DFT results

## gas-phase dissociation Si(OMe)(OEt)⁻ → Si(OEt)⁻ + OCH3
ωB97M-V//ωB97X-D3(BJ) results
remark: not checked against measurements; more diffuse functions might bind the anion more; the ion is at best metastable
dissociation energy D_0: 4.13 eV